In2O3 in the amorphous state, In atom (bonded to 5 O; 2.89 Å from the defect) at interstitial H (charge +1; as a hydroxyl; nearest metals In at 2.6 Å, In at 2.7 Å, In at 2.7 Å, In at 2.9 Å and In at 2.9 Å) | r2SCAN meta-GGA (remark: not checked against measurements; a learned potential made the glass; without the cell's charged background, about 0.2 eV higher per unit of positive charge; with the core hole its sign may differ) | initial-state indium 1s core-electron binding energy minus its mean value in the film without defects -0.06 eV | initial-state In 1s core-level binding energy shift relative to the same atom in the defect-free structure 0.15 eV
the reaction AlH(CH3)2* → Al(CH3)2* + H* on Al/Sc-terminated Al3Sc(111) precovered with 4.3 N(CH3)2 per nm², 1.16 nm² cell | harmonic transition-state theory on rev-vdW-DF2 (remark: this method missed its lab check on clean surfaces' barriers) | 200 °C forward rate constant, log10(k/s⁻¹) 11.1 | 300 °C forward rate constant, log10(k/s⁻¹) 11.3 | 400 °C forward rate constant, log10(k/s⁻¹) 11.5 | log10 of the reverse rate constant in s⁻¹ at 300 °C, per site at unit coverages 10.4
transition state for the gas-phase protolysis reaction SiH2I2 + PH3 → PH2SiH2I + HI, reaction path with spin multiplicity 1 | ωB97X-D3(BJ) | d(Si–I) of the breaking bond 3.36 Å | MBO of the breaking Si–I bond 0.20 | d(H–P) of the breaking bond 1.56 Å | MBO of the breaking H–P bond 0.60 | length of the forming Si–P bond 2.25 Å | Mayer bond order of the developing silicon–phosphorus bond 0.92
amorphous In-Zn oxide (In:Zn = 1:5), Zn atom (neighbours O at 1.92, 1.94 and 1.95 Å; H at 1.71 Å; nearest metal Zn at 2.92 Å; 1.71 Å from the defect) at interstitial H (charge -1; as H on metal; nearest metals Zn at 1.7 Å, Zn at 1.7 Å, Zn at 1.7 Å, Zn at 3.3 Å and Zn at 3.4 Å) | r2SCAN meta-GGA (remark: such values missed their lab check; a learned potential made the glass; usually not the lowest form at this charge; the sign means little, as η is near 1) | ⁶⁷Zn quadrupolar coupling constant C_Q 21.1 MHz | electric-field-gradient (EFG) asymmetry η 0.90
NH3-aided aqueous reaction of water with the SiGe model cluster Ge(SiH3)3-SiH3 that breaks the Ge–Si bond, 3 extra explicit H2O, [etchant] = 1 M, direct, adduct-free alternative to the lowest pathway found | PBE0-D3(BJ)/SMD//B3LYP-D4 (remark: this method missed its lab check; ωB97M-V's barriers for Ge and SiGe are far above those from measured etch rates) | largest free energy barrier at 25 °C measured from the reactants or any preceding minimum 185.2 kJ mol⁻¹
TiN(111) slab capped by a complete O plane in place of the next N plane, with one O–H bond per three capping O atoms, F atom (bonded to C; one of 6 alike) of intact adsorbed hexafluoroacetylacetone (enol), areal coverage of 1.08 per square nanometer | PBEsol ΔSCF on r2SCAN+rVV10 geometries (remark: not checked against measurements; an idealized termination; a bond of the surface opens) | core-level F 1s binding-energy shift (relative to F bonded to C in gaseous Hhfac, a mean over 6 such atoms, after adding the adsorbate-free surface's work function) -3.05 eV
amorphous In-Ga oxide (In:Ga = 3:1), Ga atom (bonded to 6 O at 1.90 to 2.16 Å), defect-free, quenched sample 6 | r2SCAN with semicore states (remark: such values missed their lab check; a learned potential made the glass) | ⁷¹Ga C_Q 13.4 MHz
CH3OH(a) → CH3(a) + OH(a) on chlorine-precovered iridium (111) at 7.8 Cl nm⁻², in-plane cell area 1.03 nm² | harmonic transition-state theory on rev-vdW-DF2 (remark: this method missed its lab check on clean surfaces' barriers; the search may have missed a lower arrangement of the layer; a lower path, on which other bonds change too, may exist) | common logarithm of the reaction probability per surface collision from the gas phase at 300 °C, layer blocking not included -22.0
initially clean Al(100) with 3.1 Cl atoms added per nm², recoil ejection of AlCl from the surface, kick along the outward normal to the group fragment of 1 Al and 1 Cl as a whole, which has 1 Al-Al and 2 Al-Cl bonds to the surface and whose Al lies 1.87 Å below the highest atom, 1.27 nm² cell at 0 K | r2SCAN molecular dynamics (remark: not checked against measurements) | outward kinetic energy left to the fragment of 1 Al and 1 Cl once it has escaped (estimated after a recoil of 5.009 eV) 0.03 eV | outward kinetic energy left to the fragment of 1 Al and 1 Cl once it has escaped (estimated after a recoil of 5.637 eV) 1.13 eV
Ge at the [1-10] Σ11 (332) symmetric tilt grain boundary in bcc Mo, solute swapped for a Mo atom 2.5 Å from the plane of the boundary, one per 0.93 nm² of boundary area | r2SCAN meta-GGA (remark: this method missed its lab check) | segregation energy relative to a substitutional site in bulk Mo (negative = favorable segregation) -0.23 eV
aqueous acid hydrolysis with H3O⁺ of the Ge–O bond of GeF3–OSi(OH)3 (cluster model of Ge silicate), extra explicit waters: 3, etchant: 1 M, mechanism: associative | B3LYP-D4/C-PCM (remark: this method missed its lab check) | G(top) − G(bottom) at 25 °C for the two points that set the ωB97M-V barrier 20.4 kJ mol⁻¹
MgO, point defect S_O, charge +3, spin 1/2, about C1 symmetry, nucleus: O with 6 Mg at 2.10 to 2.17 Å, 2.84 Å from the atom with the most spin | HSE06 hybrid DFT (remark: this charge is never the stable one) | p-orbital spin population in the atom's PAW sphere 0.074 electrons
TaN(001)/a-HfO2/TaN(001) stack with 4.8 extra O atoms per nm², added N atom (bonded to 1 Ta at 1.85 Å and 2 Hf at 2.14 to 2.19 Å; 2.1 Å into the amorphous HfO2 from the electrode's outer plane) at N on O's site (2.1 Å into the amorphous HfO2 from the electrode's outer plane) in a stack | r2SCAN ΔSCF (remark: atoms' shifts narrowly missed their lab check; one small model of the interface; the stack has a lower, rebuilt form; includes a wider rearrangement of the stack) | N 1s CEBE (zero at E_F, scale calibrated to one measured line) 396.26 eV | ΔBE of N 1s (reference: mean line inside the electrode, defect absent) -1.76 eV
bare Pt(111) substrate, ordered monolayer of the phosphonic acid C18H39O3P (R-PO(OH)2 → RPO3H* + ½ H2, R = octadecyl), 2-molecule cell, 4.28 molecules/nm² | optB88-vdW on rev-vdW-DF2 geometries (remark: this kind of calculation missed its lab check; such changes were mostly too negative; noisy by about 0.05 eV) | ΔWF upon coating -1.84 eV
non-crystalline Ga-Zn oxide of metal composition Ga:Zn = 1:2, Zn atom (bonded to 4 O at 1.90 to 2.21 Å), defect-free quenched configuration #3 | LAK on r2SCAN geometries (remark: such values missed their lab check; a learned potential made the glass; the sign means little, as η is near 1) | ⁶⁷Zn quadrupolar coupling constant C_Q -26.0 MHz
amorphous multicomponent oxide with In, Ga and Zn cations in a mole ratio of 5:1:6, O atom (bonded to 4 Zn; 3.61 Å from the defect) at interstitial H (charge -1; as H on metal; nearest metals Zn at 1.7 Å, In at 1.9 Å, Zn at 2.2 Å, Zn at 3.3 Å and Zn at 3.3 Å) | r2SCAN meta-GGA (remark: not checked against measurements; a learned potential made the glass; usually not the lowest form at this charge; without the cell's charged background, about 0.2 eV higher per unit of positive charge; with the core hole its sign may differ) | initial-state oxygen 1s core-electron binding energy minus its mean value in the film without defects 0.14 eV | initial-state O 1s core-level binding energy shift relative to the same atom in the defect-free structure 0.05 eV
In_Si near the a-SiO2/a-InGaZnO4 interface, 0.3 Å from interface 2 in a-SiO2, coordinated by 4 O | HSE06 hybrid DFT (remark: one site in one model; this method missed its lab check) | vertical trap level E_T − E_V(a-InGaZnO4) for charge 0 → -1 2.31 eV | structural relaxation energy after vertical charging, q = 0 to q = -1 1.48 eV | vertical trap level E_T − E_V(a-InGaZnO4) for charge -1 → 0 0.05 eV | structural relaxation energy after vertical charging, q = -1 to q = 0 0.79 eV | configuration coordinate displacement ΔQ for the 0/-1 transition 4.7 amu^½ Å
subsurface interstitial B under the W(110) surface, 1.8 B atoms/nm², most stable site 2.15 to 4.3 Å deep | rev-vdW-DF2 | maximum relaxation distance of any host atom 0.53 Å | lattice distortion energy of the host 2.12 eV
Nb2N (space group P-31m), point defect Ge_N, most favorable crystallographically distinct site | optB86b-vdW on r2SCAN geometries (remark: not checked against measurements) | solution energy of Ge relative to bulk Ge and N2 5.60 eV
hydrogen adatom on magnesium (0001) | transition-state theory on PBEsol with r2SCAN+rVV10's prefactor (remark: the same calculation in r2SCAN+rVV10 missed its lab check on barriers) | per-path rate constant for hopping in the lowest-barrier direction at 25 °C 1.2e+10 s⁻¹ | per-path rate constant for hopping in the lowest-barrier direction at 100 °C 5e+10 s⁻¹ | per-path rate constant for hopping in the lowest-barrier direction at 250 °C 2.5e+11 s⁻¹ | per-path rate constant for hopping in the lowest-barrier direction at 400 °C 6.3e+11 s⁻¹
Sn(NMe2)4 adsorbed on bare GaAs(110), intact molecule, surface coverage 0.74 nm^-2 | r2SCAN+rVV10 (remark: partly dissociated, with a bond stretched by over 18%) | E_def,surf 1.35 eV | ΔE_def of the adsorbate 2.40 eV | interaction energy between the distorted adsorbate and distorted surface -6.01 eV | adsorption energy contribution from nonlocal vdW correlation -0.89 eV
rearranged amorphous Al2O3 with OH, then modified by adding 7.2 HF per nm², recoil ejection of AlF2 from the surface, AlF2 kicked collectively along the outward normal, 1 Al–O + 2 Al–F bonds to the surface, Al depth 1.99 Å below the top atom, cell area 1.11 nm², 0 K | PBEsol on r2SCAN geometries (remark: not checked against measurements; a learned potential made the glass) | energy required to fully detach neutral AlF2 without re-optimisation of either fragment 9.20 eV
ZnO, point defect Pt_i | HSE06 hybrid DFT (remark: a lower state may be missing; this method missed its lab check on levels) | ZPL (h⁺ capture at q = 0) 1.52 eV | E_rel (h⁺ capture at q = 0) 0.70 eV | average phonon energy for hole capture in charge state 0 60 meV | Huang–Rhys factor (lower bound) for hole capture in the 0 charge state 11.8 | classical activation energy for non-radiative capture of a hole by the defect with charge 0 0.24 eV | emission peak energy for radiative hole capture in charge state 0 0.81 eV
HF2⁻ attack on Si(OH)3-OH in aqueous solution with Si–O bond cleavage, extra explicit waters: 4, etchant: 1 M, mechanism: associative | DLPNO-CCSD(T)/CBS//B3LYP-D4 plus ωB97M-V/SMD solvation (remark: this method missed its lab check) | largest free energy barrier at 25 °C measured from the reactants or any preceding minimum 56.1 kJ mol⁻¹ | base-10 logarithm of the per-bond Eyring rate in s⁻¹ at 25 °C and an etchant concentration of 1 mol L⁻¹ 3.0